Simulation summary

We ran ωB97M-V//ωB97X-D3(BJ) on gaseous LaH(vinyl)2 (name: hydridodivinyllanthanum) and found that its lanthanum 6s content of the orbital containing the added electron in the relaxed negative ion is 40 %, its lanthanum 5d content of the orbital containing the added electron in the relaxed negative ion is 29 %, its weight of the relaxed anion's excess-electron orbital outside the span of the occupied free-atom shells is 26 % and its root-mean-square (RMS) radius of the orbital occupied by the extra electron in the geometry-optimized anion is 3.0 Å.